Q: What does DFT-HSE06 give for a nitrogen dopant on an oxygen site in β-gallium oxide (O site with Ga coordination number 4 and average bond distance 2.01 Å, supercell moment 1 μB for charge 0, 0 μB for charge -1, metastable atomic arrangement for charge 0) (remark: the host also self-traps holes; such energies were too low in their lab check)?
A: The vertical PL energy, valence band hole captured by the defect at q = -1 is 0.50 eV and the vertical photoionization energy for hole emission from charge state 0 is 3.27 eV.

Q: What does BEEF-vdW on rescaled rev-vdW-DF2 geometries give for substitutional P on the Ta site 3.3 Å below the N-terminated ε-TaN(101̄1) surface (remark: the same calculation in rev-vdW-DF2 missed its lab check on pure metals)?
A: The energy change on replacing one tantalum atom with phosphorus drawn from gaseous PH₃ less 3/2 H₂, the removed atom going to solid tantalum is 3.90 eV.

Q: What does r²SCAN+rVV10 give for Si(OEt)4 adsorbed on bare NiAl(110) (coverage 1.08 per nm², intact) (remark: this method missed its lab check; partly dissociated, with a bond stretched by over 18%)?
A: The adsorption energy, defined as E(adsorbate/surface) − E(surface) − E(free adsorbate) is -1.57 eV.

Task: estimate the harmonic transition-state theory on r²SCAN+rVV10//rev-vdW-DF2 result for the reaction Al(CH3)2* + WOCl4* → Al(CH3)2Cl* + WOCl3* on W(110) (remark: the same calculation in rev-vdW-DF2 missed its lab check on barriers; the saddle is only one stage's, and another may be higher; the barrier may be too low, as DFT didn't follow the whole path; DFT didn't follow the whole path).
Answer: common logarithm of the rate constant of the forward reaction in s⁻¹ per site, at 200 °C and unit coverages 11.9, common logarithm of the rate constant of the forward reaction in s⁻¹ per site, at 300 °C and unit coverages 11.8, common logarithm of the rate constant of the forward reaction in s⁻¹ per site, at 400 °C and unit coverages 11.7 and lg(k_rev/s⁻¹) at 300 °C, site-normalised, unit coverages 4.4

Task: estimate the r²SCAN ΔSCF on r²SCAN+rVV10 geometries result for an F atom (bonded to C) of intact adsorbed CF on bare RuAl(110) (coverage 1.00 per nm²) (remark: not checked against measurements; at best metastable, as a reacted form is lower).
Answer: ΔBE(F 1s) vs. F bonded to H in HF(g) (adsorbate-free surface work function Φ added) -3.58 eV, F 1s XPS shift due to initial-state effects, relative to H-bound F in HF vapor, after adding the work function of the surface without adsorbate 1.64 eV and screening term in ΔEB(F 1s) relative to H-bound F in HF(g), with the adsorbate-free work function φ added to the Fermi-referenced EB -5.22 eV

Q: What does r²SCAN+rVV10 give for a gain peak (mostly the Si-H stretch of SiH bonded to two Ge) in the infrared difference spectrum (after less before, reacting groups only, field normal to the surface, 20 cm-1 line width) of the step H* + H* → H2(g) (with both atoms from the first of two neighbouring top atoms that aren't dimerised (SiH-H and SiH-H); each site atom also has an outer H) on H-covered Ge(001)-2×1, with its top layer of Si (2.6 nm² cell) (remark: not checked against measurements; this method's intensities are noisy on Si and Ge, and weak ones by twofold or more; the product may have lower forms)?
A: The per-cell gain in infrared absorption intensity, given as that of one equally tall line is 15 km/mol.

Q: What does ωB97M-V//ωB97X-D3(BJ) give for gaseous MoCp(CO)(NO)⁺ (doublet, cation of: carbonyl(cyclopentadienyl)(nitrosyl)molybdenum)?
A: The electronic energy difference E(quartet) − E(doublet) is 0.48 eV.

Task: estimate the LAK on r²SCAN geometries result for an In atom (bonded to 6 O; 3.61 Å from the defect) at an O vacancy holding one H (charge +1; as H on metal; the missing O was bonded to 2 In and 1 Ga; nearest metals Ga at 1.9 Å, In at 2.0 Å, In at 2.4 Å, Ga at 3.3 Å and Zn at 3.4 Å) in InGaZnO₄ quenched into the amorphous state at 3 K ps⁻¹ (remark: such values missed their lab check, which had only other elements; a learned potential made the glass).
Answer: QCC C_Q for In-115 211 MHz

Task: estimate the DFT-r2SCAN result for a platinum dopant on a copper site in θ-copper dialuminide [I4/mcm] (remark: not checked against measurements).
Answer: algebraically smallest eigenvalue of Pij, the elastic dipole tensor (positive if the crystal expands) 3.5 eV, intermediate eigenvalue of the elastic dipole tensor (positive for lattice expansion) 3.5 eV and largest principal value of the elastic dipole tensor (positive for lattice expansion) 5.0 eV

Q: What does ωB97X-D3(BJ) give for the gas-phase formation of MoO₂ClI and Al(CH₃)₂I from MoO₂I₂ and Al(CH₃)₂Cl via ligand exchange?
A: The reacting Mo-I bond length in reactant 1 is 2.57 Å, the MBO(Mo–I) for the reacting bond in the first reactant is 1.12, the Mo partial charge in the first reactant (Hirshfeld scheme) is 0.75 e, the length of the reacting Al–Cl bond in the second reactant is 2.11 Å, the Mayer bond order (MBO) of the reactive Al–Cl bond in the second reactant is 1.14 and the net atomic charge of Al in the second reactant from Hirshfeld analysis is 0.58 e.

Q: What does r²SCAN + spin-orbit coupling give for Li3In2 [R-3m] (r2SCAN structure)?
A: The Fermi velocity averaged over the Fermi surface is 10.3 ×10⁵ m/s.

Q: What does DFT-PBEsol give for the Si-rich antiphase boundary on (1 1 1) with displacement vector 1/2[1 0 0] in fluorite CoSi2 (remark: not checked against measurements)?
A: The antiphase boundary energy at the chemical potential of elemental Si is 0.342 J/m2.

Q: What does HSE06 ΔSCF on r²SCAN+rVV10 geometries give for a surface O atom (bonded to H and Si, and to V of the adsorbate; donating an H bond to O; 0.3 Å below the adsorbate-free surface's top heavy atom) beside intact adsorbed VOCl3 on (101) surface of α-cristobalite SiO₂ with a single-silanol density of 4.9 nm⁻² (surface coverage 0.61 nm⁻²) (remark: its lab check passed, but had no case like this)?
A: The EB(O 1s) (adsorbate-free surface E_vac = 0, calibrated to one experimental line) is 538.97 eV and the O 1s chemical shift referenced to the substrate's own O 1s line is 1.02 eV.

Q: What does r²SCAN+rVV10 give for the etch step (*Si)2(*SiH)SiH + NF2(g) → (*Si)2(*SiH)Si• + NHF2(g) (NF2• taking H) on H-terminated Si(100)-(2×1) (one H per dimer atom) (1.18 nm² slab model) (remark: its k-points omit Γ, so the gap may be too wide)?
A: The calculated initial thin-slab band gap including surface states is 1.69 eV, the calculated electronic gap of the thin slab model at the TS geometry, counting surface states is 0.99 eV and the calculated HOMO–LUMO gap of the thin slab after the step (including surface states, any gaseous product removed) is 1.12 eV.

Q: What does r²SCAN-D4//ωB97X-D3(BJ) give for the gas-phase dissociative electron attachment e⁻ + Ru(MeCp)(NH2) → Ru(MeCp) + NH2⁻ (remark: not checked against measurements)?
A: The 0 K thermochemical threshold energy is 3.48 eV.

Task: estimate the ωB97X-D3(BJ) result for the gas-phase reaction MoO2Br2 + Si(OH)2(OSiH3)2 → MoO(OSi(OH)(OSiH3)2)(OH)Br2 (second reactant: a molecular model of a geminal silanol; surface modeled: silica).
Answer: Mo partial charge in the first reactant (Hirshfeld scheme) 0.83 e, length of the reacting H–O bond in the second reactant 0.96 Å and Mayer bond order (MBO) of the reactive H–O bond in the second reactant 0.93

Q: What does ωB97X-D3(BJ) give for gaseous Cr(CO)5 (name: pentacarbonylchromium)?
A: The zero point energy (ZPE) is 1.156 eV.

Q: What does optB88-vdW//rev-vdW-DF2 give for Ti(N(CH3)2)2Cl2 adsorbed on Al-terminated γ-TiAl(110) (remark: the same calculation in rev-vdW-DF2 missed its lab check on binding energies)?
A: The free energy of adsorption with harmonic vibrational contributions at 200 °C and 10 Pa is -0.62 eV, the free energy of adsorption with harmonic vibrational contributions at 300 °C and 10 Pa is -0.26 eV and the free energy of adsorption with harmonic vibrational contributions at 400 °C and 10 Pa is 0.09 eV.

Q: What does r²SCAN ΔSCF on r²SCAN+rVV10 geometries give for a surface Ti atom (bonded to 5 O; 0.6 Å below the surface's top heavy atom; one of 9 alike) of clean (001)-oriented anatase-type TiO₂ surface (remark: the real surface's full reconstruction is left out; its calibration, in a metal, may not carry over; less sure, as electrons probably drifted into a level that the hole pulls down; less sure for a transition metal in a compound)?
A: The titanium 2p3/2 ionisation energy referred to the vacuum level and calibrated against one measured line is 462.53 eV.

Q: What does r²SCAN+rVV10 give for the reaction [C6H6N]* + Ru(C6H6)(chd) → [C6H6N]Ru(C6H6)* + chd (Ru(C6H6)(chd) = (benzene)(1,3-cyclohexadiene)ruthenium) at a full inhibitor layer of aniline (bound by aniline → C6H6N* + ½ H2; 1.9 per nm²) on bare ruthenium(0001) (slab cell with a surface area of 1.57 nm²) (remark: not checked against measurements; a spectator ligand has slipped on or left its metal)?
A: The reaction energy to the fully separated products, referenced to the separated reactants is 0.02 eV.

Q: What does r²SCAN+rVV10 give for a single Ir adatom on bare Si0.5Ge0.5(100), with buckled dimers (p(2×2)) (including any reaction with the surface) (remark: this method missed its lab check; an atom lies within the surface; it reacts with the surface, and a lower structure may well be missing)?
A: The energy required to remove the adatom from the surface to vacuum as a free atom is 6.31 eV.

Q: What does r²SCAN+rVV10//rev-vdW-DF2 give for the reaction Ti(CH3)* + H* → Ti* + CH4* on N/Ti-terminated TiN(100) (remark: the same calculation in rev-vdW-DF2 missed its lab check; the saddle is only one stage's, and another may be higher; a lower minimum lies just before the saddle; DFT didn't follow the whole path)?
A: The activation energy relative to the separately adsorbed reactants is 0.46 eV.

Task: estimate the CCSD(T)//ωB97X-D3(BJ) result for gaseous CuI (name: copper monoiodide) (remark: not checked against measurements; probably a little low, as the bonds to iodine come out too short).
Answer: vertical electron affinity 1.34 eV and vertical photodetachment energy of the anion 1.50 eV

Q: What does ωB97M-V//ωB97X-D3(BJ) give for the gas-phase dissociation Co(CO)2(NO)(CNMe)⁻ → Co(CO)(NO)(CNMe)⁻ + CO (CNMe: methyl isocyanide) (remark: not checked against measurements; the double hybrid and the other functionals disagree; spin-contaminated)?
A: The ΔE_diss(0 K) is 0.61 eV.